Calculated properties

Q: What does DFT (LDA) give for As3InS3Se3 in R3m, no. 160?
A: The energy of formation is -0.26 eV per atom.

Q: What does PET-OMat-S (machine-learned potential) give for K3NaCrCl6 in R-3m, no. 166?
A: The energy of formation is -1.77 eV per atom.

Task: estimate the DFT-PBE result for Mg4PBr5 in P-62m, no. 189.
Answer: energy of formation -1.25 eV per atom

Task: estimate the DFT-PBE result for Ni6GeSi2 in P-62m, no. 189.
Answer: energy of formation -0.45 eV per atom

Task: estimate the LAK result for PtGe3Se3Te in P4/mmm (remark: doubtful: it includes the strain energy of another functional's geometry).
Answer: energy of formation 0.07 eV per atom

Task: estimate the DFT-PBE result for CdHgSeTe in P3m1, no. 156.
Answer: energy of formation -0.36 eV per atom

Task: estimate the DFT-PBEsol result for Pb2BiPS6 in C2/m, no. 12 (remark: doubtful: it includes the strain energy of another functional's geometry).
Answer: energy of formation -0.19 eV per atom

Q: What does MACE-MPA-0 (machine-learned potential) give for Pb2ZnSe3 in I4/mmm, no. 139?
A: The energy of formation is -0.46 eV per atom.

Q: What does DFT-PBE give for Na2Ba6BiAsO12 in R-3, no. 148 (remark: doubtful: it includes the strain energy of another functional's geometry)?
A: The energy of formation is -2.14 eV per atom.

Q: What does DFT-PBE give for tetragonal WO3 in P4/ncc?
A: The energy of formation is -2.16 eV per atom.
When WO3 (P21/c) is measured, the formation enthalpy is -201.45 kcal/mol, or -2.1839 eV/atom (298 K, yellow form).

Task: estimate the DFT-PBEsol result for Sc3C2Br in P-3m1.
Answer: energy of formation -0.97 eV per atom

Q: What does DFT-PBE give for LiCuF2 in P4/mmm, no. 123?
A: The energy of formation is -1.78 eV per atom.

Q: What does SevenNet-l3i5+D3(BJ) (machine-learned potential) give for MgTiO3 (magnesium titanate) in Pm-3m, no. 221?
A: The energy of formation is -2.56 eV per atom.
Measurements on MgTiO3 (R-3) find a formation enthalpy of -1571.8 kJ/mol (298 K).

Q: What does AM05 give for InAuO in P4/mmm?
A: The energy of formation is 0.08 eV per atom.

Q: What does DFT-PBEsol give for PbSnSSe in Pmm2, no. 25 (remark: doubtful)?
A: The energy of formation is -0.50 eV per atom.

Q: What does DFT-PBEsol give for Ca2ScVO6 in I4/m?
A: The energy of formation is -3.06 eV per atom.